AM05 run on Sr2Ir4ZnSn3 (P-4m2), neutral Sn vacancy (4-fold site), 30-atom cell finished: density of states within about 0.4 eV of the Fermi energy = 0.527 states/eV per atom
PBEsol run on Pd2PtZr (P4/mmm), Na substituting for Zr (Na_{Zr}), 1 of 8 replaced (remark: doubtful: the average over energy may be far from the value at the Fermi level itself, and can even change the other way) finished: density of states within about 0.4 eV of the Fermi energy = 0.335 states/eV per atom
HSE06 run on Ag2TeSe4 (Pbam) finished: density of states within about 0.4 eV of the Fermi energy = 0.318 states/eV per atom
HSE06 run on six-layer hexagonal barium ruthenium trioxide, Y substituting for Ba (Y_{Ba}) (site 1 of 2), 1 of 6 replaced (remark: doubtful) finished: density of states within about 0.4 eV of the Fermi energy = 0.247 states/eV per atom